First-principles data

[DD-PBE0 + transition-state theory with r2SCAN prefactors] V_O defect in amorphous InGaZnO4 generated with a cooling rate of 3 K/ps, 168-atom sample no. 3 (remark: a learned potential made the glass; not checked against measurements): defect diffusivity at 100 °C in charge state +2, as log10(D in cm²/s) = -19.5, defect diffusivity at 200 °C in charge state +2, as log10(D in cm²/s) = -15.5, defect diffusivity at 300 °C in charge state +2, as log10(D in cm²/s) = -13.0, defect diffusivity at 400 °C in charge state +2, as log10(D in cm²/s) = -11.3